Calculations on FeMn3B4 (Pm) with DFT (PBE) yield an average volume per atom of 8.3 Å³ per atom.

Calculations on Zn4Co2Y5 (P2/m) with r2SCAN meta-GGA yield a largest site-resolved magnetic moment of 1.20 μB, a magnetic polarization J of 0.06 T, an absolute spin polarisation at the Fermi level of 4 % and a lowest energy among non-FM spin configurations, referenced to FM of 7 meV per magnetic atom.

With r2SCAN meta-GGA, we obtain for LiRu2ZnP2 (P4mm) an average volume per atom of 14.6 Å³ per atom.

With DFT (PBE), we obtain for CrN (Pm-3m) an E_f of -0.23 eV/atom. When CrN (Fm-3m) is measured, the formation enthalpy is -121 kJ/mol (298 K).